DFT results

Task: estimate the HISS result for oxygen vacancy (V_O) in the vicinity of the SiO2/GaN(1-100) interface (site in the amorphous SiO2 film, 4.3 Å off interface 2, CN = 2 (Si)) (remark: one site in one model; a metastable level in HSE06; not converged with the cell's size; the same calculation in HSE06 missed its lab check).
Answer: defect transition level (+2/+1) above EV of GaN 3.20 eV